Calculated properties

| formula | symmetry | system | functional | result |
|---|---|---|---|---|
| Cu2NiSiO4 | P2/m | +0.8% uniaxial strain along [001] | PBE0 | calculated band gap 3.69 eV |
| LaPdZn2Al | Imm2 | - | MACE-MPA-0 (machine-learned potential) | formation energy from the elements -0.56 eV atom⁻¹ |